Relaxed structures from a DFT study of S on P's site at the P core of the Lomer edge dislocation in InP (F-43m)

They can include metastable forms and reference structures, such as a clean host or a free molecule. Learned potentials proposed many of the starting structures, and made any amorphous part.

The defect in the dipole's cell (In280P279S, charge +1), relaxed in r2SCAN:
560
Lattice="20.6708 -20.9767 -2.0937 20.6722 20.9767 2.0832 0 0 16.707" pbc="T T T"
In 20.714 -18.764 -0.002
P 22.864 -17.26 -0.006
P 18.737 -17.209 -0.004
In 21.264 -12.774 -0.005
In 25.397 -12.804 -0.007
In 17.21 -12.64 -0.003
In 13.131 -12.434 0.003
P 23.348 -11.263 -0.007
P 27.554 -11.348 -0.007
P 19.285 -11.201 -0.005
P 11.019 -11.092 -0.002
P 15.233 -11.095 -0.003
In 8.95 -6.915 -0.002
In 13.092 -6.914 -0.003
In 17.187 -6.831 -0.004
In 21.198 -6.74 -0.005
In 25.351 -6.739 -0.007
In 29.576 -6.656 -0.008
In 33.805 -6.654 -0.009
P 11.02 -5.535 -0.003
P 6.931 -5.433 -0.002
P 15.111 -5.434 -0.003
P 19.125 -5.227 -0.005
P 23.235 -5.224 -0.006
P 27.411 -5.176 -0.007
P 35.969 -5.169 -0.009
P 31.691 -5.06 -0.008
In 9.652 -1.226 -0.003
In 12.392 -1.226 -0.003
In 1.574 -0.768 0
In 5.727 -0.847 -0.001
In 16.319 -0.847 -0.004
In 20.476 -0.767 -0.005
In 24.688 -0.735 -0.006
In 28.95 -0.677 -0.007
In 34.546 -0.681 -0.009
In 38.723 -0.743 -0.01
P 20.236 -20.208 2.085
In 23.128 -15.785 2.083
In 19.01 -15.741 2.087
P 21.115 -14.25 2.083
P 25.282 -14.312 2.082
P 17.122 -14.081 2.082
In 19.296 -9.753 2.085
In 23.362 -9.76 2.082
In 27.546 -9.799 2.081
In 11.02 -9.686 2.087
In 15.218 -9.689 2.086
P 8.919 -8.322 2.087
P 13.121 -8.323 2.085
P 17.272 -8.253 2.085
P 25.45 -8.256 2.082
P 21.314 -8.219 2.083
P 29.62 -8.205 2.081
In 11.021 -4.127 2.086
In 7.064 -4.016 2.086
In 14.979 -4.016 2.085
In 18.894 -3.764 2.083
In 23.01 -3.738 2.082
In 27.248 -3.67 2.083
In 36.131 -3.658 2.077
In 31.676 -3.513 2.076
P 9.071 -2.576 2.085
P 12.971 -2.577 2.086
P 5.256 -2.279 2.087
P 16.787 -2.279 2.084
P 20.879 -2.22 2.084
P 25.043 -2.204 2.083
P 38.344 -2.202 2.08
P 29.355 -2.119 2.087
P 34.017 -2.09 2.074
In 8.507 2.006 2.086
In 13.539 2.006 2.084
In 4.217 2.18 2.088
In 17.83 2.18 2.083
In 22.007 2.212 2.083
In 37.307 2.249 2.101
In 26.093 2.251 2.086
In 29.895 2.762 2.108
P 11.023 3.208 2.085
P 6.461 3.611 2.087
P 15.584 3.611 2.084
P 19.853 3.717 2.083
P 23.982 3.767 2.083
P 27.797 4.077 2.083
P 35.599 4.072 2.068
P 31.67 4.475 2.069
In 8.944 8.009 2.086
In 13.1 8.009 2.085
In 17.318 8.173 2.084
In 21.45 8.204 2.083
In 25.503 8.334 2.082
In 29.581 8.537 2.082
P 11.022 9.607 2.086
P 15.16 9.63 2.085
P 19.366 9.716 2.084
P 23.429 9.777 2.082
P 27.48 9.88 2.081
In 25.527 14.146 2.082
In 17.361 14.243 2.084
In 21.516 14.237 2.083
P 19.478 15.755 2.084
P 23.589 15.75 2.083
In 33.474 2.826 2.205
In 20.712 -18.762 4.174
P 22.865 -17.26 4.171
P 18.736 -17.209 4.173
In 21.264 -12.773 4.172
In 25.397 -12.804 4.17
In 17.207 -12.644 4.174
In 13.129 -12.447 4.173
P 23.348 -11.262 4.17
P 27.554 -11.347 4.17
P 19.283 -11.204 4.172
P 11.021 -11.097 4.173
P 15.23 -11.1 4.171
In 8.95 -6.916 4.176
In 13.092 -6.915 4.174
In 17.187 -6.831 4.174
In 21.198 -6.74 4.171
In 25.352 -6.738 4.17
In 29.579 -6.652 4.168
In 33.803 -6.651 4.167
P 11.021 -5.535 4.174
P 6.931 -5.434 4.175
P 15.11 -5.434 4.173
P 19.125 -5.228 4.172
P 23.235 -5.224 4.17
P 27.412 -5.176 4.171
P 35.968 -5.167 4.165
P 31.693 -5.054 4.167
In 9.653 -1.225 4.174
In 12.391 -1.226 4.174
In 1.576 -0.767 4.178
In 5.729 -0.847 4.176
In 16.316 -0.847 4.173
In 20.47 -0.767 4.172
In 24.674 -0.735 4.173
In 28.943 -0.652 4.173
In 34.45 -0.652 4.177
In 38.717 -0.737 4.172
P 7.937 0.618 4.175
P 14.107 0.617 4.173
P 3.756 0.737 4.177
P 18.288 0.737 4.172
P 22.48 0.769 4.171
P 26.691 0.83 4.172
P 36.697 0.829 4.176
P 32.796 1.35 4.179
P 30.564 1.37 4.177
In 11.022 4.803 4.174
In 6.656 5.102 4.175
In 15.389 5.102 4.173
In 19.588 5.192 4.172
In 23.707 5.235 4.172
In 27.687 5.513 4.175
In 35.697 5.514 4.173
In 31.688 5.833 4.174
P 8.921 6.444 4.174
P 13.123 6.444 4.173
P 17.433 6.665 4.172
P 21.6 6.727 4.171
P 25.59 6.899 4.17
P 29.584 7.136 4.167
P 33.797 7.131 4.164
In 11.021 11.168 4.174
In 15.167 11.179 4.173
In 19.351 11.218 4.172
In 23.417 11.224 4.17
In 27.496 11.286 4.171
P 17.262 12.724 4.172
P 25.442 12.724 4.17
P 13.093 12.773 4.173
P 21.399 12.759 4.171
In 19.707 17.237 4.172
In 23.822 17.212 4.171
P 21.836 18.758 4.172
P 20.236 -20.209 6.26
In 23.128 -15.784 6.259
In 19.009 -15.739 6.26
P 25.283 -14.311 6.259
P 21.115 -14.25 6.26
P 17.118 -14.083 6.261
In 19.295 -9.755 6.26
In 23.362 -9.76 6.259
In 27.547 -9.797 6.258
In 11.021 -9.691 6.262
In 15.215 -9.694 6.261
P 8.921 -8.325 6.263
P 13.12 -8.324 6.261
P 17.27 -8.256 6.261
P 25.45 -8.256 6.258
P 21.313 -8.22 6.259
P 29.621 -8.203 6.257
In 11.021 -4.126 6.262
In 7.065 -4.016 6.263
In 14.979 -4.016 6.262
In 18.894 -3.764 6.26
In 23.009 -3.74 6.259
In 27.252 -3.664 6.259
In 36.132 -3.662 6.258
In 31.686 -3.507 6.257
P 9.071 -2.576 6.262
P 12.971 -2.577 6.263
P 5.256 -2.279 6.264
P 16.787 -2.279 6.261
P 20.878 -2.22 6.26
P 25.041 -2.206 6.259
P 38.345 -2.206 6.257
P 29.356 -2.115 6.259
P 34.025 -2.115 6.257
In 8.508 2.007 6.263
In 13.538 2.007 6.262
In 4.218 2.181 6.265
In 17.828 2.181 6.26
In 22.005 2.214 6.26
In 26.093 2.253 6.262
In 37.295 2.256 6.264
In 29.909 2.763 6.266
In 33.47 2.761 6.268
P 11.022 3.209 6.262
P 6.462 3.611 6.264
P 15.583 3.611 6.261
P 19.851 3.717 6.26
P 23.98 3.768 6.26
P 27.803 4.072 6.259
P 35.578 4.068 6.255
P 31.692 4.469 6.256
In 8.944 8.009 6.263
In 13.1 8.009 6.262
In 17.318 8.173 6.261
In 21.45 8.204 6.26
In 25.503 8.334 6.259
In 29.583 8.532 6.259
P 11.022 9.608 6.262
P 15.16 9.631 6.261
P 19.365 9.716 6.26
P 23.428 9.777 6.259
P 27.482 9.878 6.258
In 25.527 14.145 6.259
In 17.359 14.244 6.258
In 21.516 14.237 6.259
P 23.589 15.75 6.259
P 19.478 15.755 6.26
In 20.712 -18.762 8.346
P 22.865 -17.26 8.347
P 18.736 -17.209 8.347
In 21.264 -12.773 8.348
In 25.397 -12.803 8.347
In 17.208 -12.644 8.348
P 23.348 -11.262 8.347
P 27.555 -11.346 8.346
P 19.283 -11.203 8.349
In 13.092 -6.915 8.349
In 17.187 -6.832 8.348
In 21.198 -6.741 8.348
In 25.352 -6.737 8.347
In 29.579 -6.651 8.346
In 33.803 -6.65 8.345
P 15.11 -5.435 8.35
P 19.124 -5.228 8.348
P 23.235 -5.225 8.347
P 27.411 -5.175 8.346
P 35.972 -5.173 8.345
P 31.692 -5.055 8.345
In 16.316 -0.847 8.349
In 20.469 -0.767 8.348
In 24.675 -0.735 8.347
In 38.712 -0.734 8.344
In 28.952 -0.648 8.346
In 34.43 -0.648 8.345
P 14.107 0.617 8.35
P 18.287 0.737 8.348
P 22.479 0.768 8.348
P 26.692 0.829 8.347
P 36.693 0.828 8.344
P 30.573 1.372 8.346
P 32.805 1.368 8.345
In 15.389 5.103 8.35
In 19.587 5.193 8.348
In 23.706 5.236 8.348
In 27.689 5.511 8.346
In 35.691 5.51 8.345
In 31.691 5.83 8.345
P 17.432 6.666 8.349
P 21.599 6.728 8.348
P 25.591 6.898 8.347
P 29.586 7.134 8.346
P 33.797 7.134 8.345
In 15.167 11.18 8.349
In 19.35 11.219 8.348
In 23.417 11.224 8.347
In 27.497 11.284 8.347
P 17.261 12.726 8.347
P 25.443 12.722 8.346
P 13.093 12.775 8.35
P 21.399 12.76 8.348
In 19.707 17.237 8.349
In 23.822 17.212 8.348
P 21.838 18.757 8.348
In 13.129 -12.447 8.351
P 11.021 -11.097 8.352
P 15.23 -11.1 8.351
In 8.95 -6.916 8.35
P 11.021 -5.535 8.35
P 6.932 -5.434 8.351
In 9.653 -1.225 8.35
In 12.391 -1.226 8.351
In 1.576 -0.767 8.353
In 5.729 -0.847 8.352
P 7.937 0.618 8.352
P 3.757 0.737 8.353
In 11.022 4.804 8.351
In 6.656 5.103 8.352
P 8.921 6.445 8.351
P 13.123 6.445 8.35
In 11.022 11.17 8.35
P 20.236 -20.208 10.435
In 23.128 -15.785 10.435
In 19.01 -15.741 10.433
P 25.282 -14.312 10.435
P 21.115 -14.25 10.436
P 17.122 -14.081 10.439
In 19.296 -9.753 10.437
In 23.362 -9.76 10.436
In 27.547 -9.797 10.435
In 11.02 -9.686 10.437
In 15.218 -9.689 10.436
P 8.919 -8.322 10.439
P 13.121 -8.323 10.438
P 17.272 -8.253 10.437
P 25.45 -8.256 10.435
P 21.314 -8.219 10.437
P 29.621 -8.203 10.434
In 11.021 -4.127 10.438
In 7.065 -4.016 10.439
In 14.979 -4.016 10.438
In 18.893 -3.765 10.436
In 23.009 -3.74 10.435
In 27.252 -3.664 10.433
In 36.132 -3.662 10.431
In 31.686 -3.507 10.434
P 9.071 -2.576 10.438
P 12.971 -2.577 10.439
P 5.256 -2.279 10.44
P 16.787 -2.279 10.437
P 20.878 -2.221 10.436
P 25.041 -2.206 10.435
P 38.345 -2.206 10.431
P 29.356 -2.115 10.434
P 34.025 -2.115 10.432
In 8.508 2.007 10.44
In 13.538 2.007 10.438
In 4.218 2.181 10.441
In 17.828 2.181 10.437
In 22.005 2.214 10.435
In 26.093 2.253 10.433
In 37.295 2.256 10.423
In 29.909 2.763 10.425
In 33.47 2.761 10.423
P 11.022 3.209 10.439
P 6.462 3.611 10.44
P 15.583 3.611 10.438
P 19.851 3.717 10.437
P 23.98 3.768 10.436
P 27.803 4.072 10.433
P 35.578 4.068 10.434
P 31.692 4.469 10.434
In 8.944 8.01 10.44
In 13.1 8.01 10.439
In 17.317 8.174 10.438
In 21.449 8.205 10.436
In 25.502 8.335 10.434
In 29.583 8.532 10.433
P 11.022 9.609 10.439
P 15.16 9.632 10.438
P 19.365 9.718 10.438
P 23.428 9.777 10.435
P 27.482 9.878 10.435
In 25.528 14.145 10.434
In 17.361 14.241 10.438
In 21.517 14.237 10.437
P 23.59 15.749 10.436
P 19.479 15.753 10.437
In 20.714 -18.764 12.522
P 22.864 -17.26 12.524
P 18.737 -17.209 12.523
In 21.264 -12.773 12.525
In 25.397 -12.804 12.524
In 17.21 -12.639 12.525
In 13.131 -12.434 12.52
P 23.348 -11.263 12.524
P 27.554 -11.347 12.523
P 19.285 -11.201 12.526
P 11.019 -11.092 12.527
P 15.233 -11.095 12.526
In 8.95 -6.915 12.528
In 13.092 -6.914 12.526
In 17.187 -6.831 12.526
In 21.198 -6.74 12.525
In 25.352 -6.738 12.523
In 29.579 -6.652 12.523
In 33.803 -6.651 12.523
P 11.02 -5.535 12.527
P 6.931 -5.433 12.528
P 15.111 -5.434 12.527
P 19.125 -5.227 12.525
P 23.236 -5.224 12.525
P 27.412 -5.176 12.521
P 35.968 -5.166 12.524
P 31.693 -5.054 12.524
In 9.653 -1.226 12.527
In 12.391 -1.226 12.527
In 1.576 -0.767 12.529
In 5.729 -0.847 12.529
In 16.316 -0.847 12.525
In 20.47 -0.767 12.524
In 24.674 -0.736 12.522
In 28.943 -0.652 12.519
In 34.45 -0.652 12.512
In 38.717 -0.737 12.516
P 7.937 0.617 12.528
P 14.107 0.617 12.526
P 3.756 0.737 12.529
P 18.288 0.737 12.525
P 22.479 0.768 12.524
P 26.691 0.829 12.522
P 36.697 0.829 12.511
P 32.796 1.35 12.512
P 30.564 1.37 12.514
In 11.022 4.804 12.527
In 6.656 5.103 12.528
In 15.389 5.103 12.526
In 19.588 5.192 12.525
In 23.706 5.235 12.523
In 27.686 5.513 12.517
In 35.697 5.514 12.515
In 31.688 5.833 12.516
P 8.921 6.444 12.528
P 13.123 6.444 12.527
P 17.433 6.666 12.526
P 21.6 6.728 12.525
P 25.59 6.899 12.523
P 29.583 7.136 12.525
P 33.797 7.131 12.525
In 11.022 11.17 12.528
In 15.167 11.18 12.527
In 19.35 11.219 12.527
In 23.417 11.224 12.524
In 27.496 11.286 12.522
P 17.261 12.726 12.528
P 25.442 12.724 12.523
P 13.093 12.775 12.528
P 21.399 12.76 12.525
In 19.707 17.238 12.524
In 23.822 17.212 12.524
P 21.838 18.757 12.524
In 33.474 2.826 14.485
P 20.233 -20.205 14.613
In 23.128 -15.785 14.613
In 19.008 -15.742 14.613
P 21.113 -14.251 14.613
P 25.282 -14.312 14.612
P 17.124 -14.078 14.614
In 19.296 -9.752 14.614
In 23.362 -9.76 14.612
In 27.546 -9.799 14.611
In 11.02 -9.685 14.616
In 15.217 -9.688 14.615
P 8.919 -8.322 14.616
P 13.121 -8.322 14.615
P 17.272 -8.253 14.615
P 25.45 -8.256 14.612
P 21.314 -8.219 14.613
P 29.621 -8.205 14.61
In 11.021 -4.127 14.616
In 7.064 -4.016 14.616
In 14.979 -4.016 14.615
In 18.894 -3.764 14.614
In 23.01 -3.738 14.613
In 27.248 -3.67 14.61
In 36.131 -3.658 14.612
In 31.676 -3.513 14.615
P 9.071 -2.576 14.615
P 12.971 -2.577 14.616
P 5.255 -2.279 14.617
P 16.787 -2.279 14.614
P 20.879 -2.22 14.613
P 25.043 -2.204 14.612
P 38.344 -2.202 14.608
P 29.355 -2.119 14.606
P 34.017 -2.089 14.615
In 8.508 2.006 14.617
In 13.539 2.006 14.615
In 4.217 2.18 14.618
In 17.83 2.18 14.614
In 22.007 2.212 14.613
In 37.307 2.249 14.587
In 26.093 2.251 14.608
In 29.895 2.762 14.584
P 11.023 3.208 14.616
P 6.461 3.611 14.617
P 15.584 3.611 14.615
P 19.853 3.717 14.614
P 23.982 3.767 14.613
P 27.796 4.077 14.609
P 35.599 4.072 14.621
P 31.67 4.475 14.621
In 8.944 8.009 14.616
In 13.1 8.009 14.615
In 17.318 8.173 14.614
In 21.45 8.204 14.613
In 25.503 8.334 14.612
In 29.581 8.537 14.61
P 11.022 9.608 14.616
P 15.16 9.631 14.615
P 19.366 9.716 14.614
P 23.429 9.777 14.613
P 27.48 9.881 14.612
In 25.527 14.146 14.612
In 17.359 14.245 14.617
In 21.516 14.237 14.614
P 19.478 15.755 14.614
P 23.589 15.75 14.613
P 7.936 0.617 16.705
P 14.108 0.617 16.703
P 3.754 0.737 16.707
P 18.292 0.736 16.702
P 22.489 0.768 16.701
P 26.714 0.836 16.701
P 36.705 0.849 16.697
P 30.536 1.396 16.699
S 32.746 1.39 16.699
In 11.022 4.803 16.704
In 6.655 5.102 16.705
In 15.39 5.102 16.703
In 19.589 5.192 16.702
In 23.708 5.235 16.701
In 27.69 5.512 16.7
In 35.692 5.532 16.698
In 31.698 5.853 16.699
P 8.921 6.444 16.705
P 13.123 6.444 16.704
P 17.433 6.665 16.703
P 21.601 6.727 16.702
P 25.593 6.898 16.7
P 29.584 7.139 16.699
P 33.801 7.15 16.698
In 11.021 11.168 16.704
In 15.167 11.179 16.703
In 19.351 11.218 16.703
In 23.417 11.224 16.701
In 27.495 11.287 16.7
P 17.262 12.724 16.704
P 25.441 12.724 16.7
P 13.093 12.773 16.704
P 21.399 12.759 16.702
In 19.707 17.237 16.702
In 23.822 17.212 16.701
P 21.836 18.758 16.701
